First-principles data

## amorphous InGaZnO4, O atom (bonded to 2 In and 1 Zn; 2.68 Å from the defect) at interstitial H (charge -1; as H on metal; nearest metals Zn at 1.6 Å, Zn at 1.7 Å, In at 3.2 Å, In at 3.2 Å and Ga at 3.3 Å)
r2SCAN results
remark: not checked against measurements; a learned potential made the glass; usually not the lowest form at this charge; without the cell's charged background, about 0.2 eV higher per unit of positive charge; with the core hole its sign may differ
initial-state O 1s binding energy relative to the average for oxygen in the defect-free film: -0.23 eV
initial-state O 1s core-level binding energy shift relative to the same atom in the defect-free structure: 0.04 eV

## amorphous SiO2 with 4.1 OH groups/nm², Hf atom (bonded to 4 I, and to 2 O of the surface) of intact adsorbed HfI4, surface coverage 0.69 nm⁻²
PBEsol ΔSCF on r²SCAN+rVV10 geometries results
remark: not checked against measurements; one small patch, and a learned potential made the glass; the surface is metastable, as it has a lower form; less sure for a transition metal in a compound
Hf 4f7/2 core-level shift with respect to Hf bound to 4 I atoms in gaseous HfI4: -1.04 eV

## HBr/m-HfO2(-111) at a coverage of 1.5 HBr per nm², starting from the clean surface, removal of one surface atom as H2O(g), 1.31 nm^2 surface supercell
rev-vdW-DF2//r²SCAN+rVV10 results
remark: not checked against measurements; an upper bound
removal energy of the most easily removed site found, with surface species providing any ligands: 2.54 eV

## octafluorocyclobutane adsorbed on Ru(0001), with a full layer of H in fcc hollows, coverage 0.99 per nm², intact
rev-vdW-DF2 results
remark: not checked against measurements
adsorption energy (negative if bound): -0.28 eV

## CpH adsorbed on hydroxylated α-Al2O3(0001), with 15.3 bridging OH per nm², 0.73 intact molecules per nm²
r²SCAN+rVV10 results
deformation energy of the surface: 0.02 eV
E(adsorbate in adsorbed geometry) − E(relaxed free adsorbate): 0.00 eV
interaction term of the adsorption energy, with adsorbate and surface in their deformed geometries: -0.56 eV
nonlocal dispersion contribution to the adsorption energy: -0.29 eV

## rearranged form of amorphous Si3N4 with NH2 and NH, after replacing 1.7 NH2 per nm² by Br, reaction NH2(surface) + HBr(g) → Br(surface) + NH3(g), 1.16 nm² cell
rev-vdW-DF2//r²SCAN+rVV10 results
remark: not checked against measurements; its edge-sharing tetrahedra may be unusually reactive; one patch of a glass that a learned potential made
average reaction energy from zero to this coverage: -0.43 eV
avg. reaction energy, initial coverage 0.9 nm⁻², final coverage as stated: -0.38 eV

## the gas-phase ligand exchange Rh(acac)(cod) + AlH3 → RhH(cod) + AlH2(acac), acac: acetylacetonate, cod: 1,5-cyclooctadiene
transition-state theory with Eckart tunneling on ωB97M-V//ωB97X-D3(BJ) results
remark: not checked against measurements; in ωB97M-V at 300 °C it's limited by collisions, so only an upper bound; a lower saddle may exist; overstated, as the saddle lies below the reactants; the pair may be trapped as a complex
log₁₀ reaction probability per collision (100 °C, high-pressure limit): 0.0
log₁₀ reaction probability per collision (200 °C, high-pressure limit): 0.0
log₁₀ reaction probability per collision (300 °C, high-pressure limit): 0.0
log₁₀ reaction probability per collision (400 °C, high-pressure limit): 0.0

## SnO2 (P42/mnm) with Se on 2.08% of the O sites (1.1×10²¹ cm⁻³), periodic array of neutral dopants, at the undoped r2SCAN lattice, site symmetry m, no spin-orbit coupling
HSE06 on r²SCAN geometries results
remark: not checked against measurements; another form is close in energy, and other methods may prefer it
electron–dopant scattering potential (rms matrix element × cell volume) for states 0.65 Å⁻¹ apart and 1.50 eV from the band edge: 45 eV Å³